With DFT (PBE), we obtain for a (110) film of AlCu (about 8 Å thick, with In for the outermost Al) (remark: doubtful) a density of states within about 0.2 eV of the Fermi level of 0.307 states/eV per atom.